r²SCAN+rVV10 run on Sr3GeP4 (space group Pnma) finished: energy above hull = 75 meV/atom, cohesive energy = 3.98 eV/atom, density = 3.83 g/cm³
r²SCAN+rVV10 run on C₂O₃F₆ (space group #2) finished: energy above hull = 185 meV/atom, cohesive energy = 4.07 eV/atom, density = 2.43 g/cm³